Calculated properties

compound & case & method & remark & log10 of the rate of crossing the barrier in s⁻¹ (from the gas at 1 Torr, per free site, 25 °C) & log10 of the rate of crossing the barrier in s⁻¹ (from the gas at 1 Torr, per free site, 250 °C) & log10 of the rate of crossing the barrier in s⁻¹ (from the gas at 1 Torr, per free site, 600 °C) & log10 of the rate constant of crossing the barrier in s⁻¹ (from the adsorbed state, 25 °C) & log10 of the rate constant of crossing the barrier in s⁻¹ (from the adsorbed state, 250 °C) & log10 of the rate constant of crossing the barrier in s⁻¹ (from the adsorbed state, 600 °C) \\
\hline
Si(100) 2×1 with both atoms of every dimer bearing one H & etch step H2O2(g) → H2O (near the surface, with no covalent bond to it) + O (on a further Si and a further Si), with the surface's Si-Si parted (the first reaction of H2O2 near the Si-Ge back bond of (*Ge)2(*GeH)SiH; Ge in place of three of the site's Si neighbours), 1.18 nm² surface cell & transition-state theory on r2SCAN+rVV10 & this method missed its lab check on barriers; another bond may react more easily & -5.1 & -1.9 & 0.0 & 0.6 & 5.5 & 8.2 \\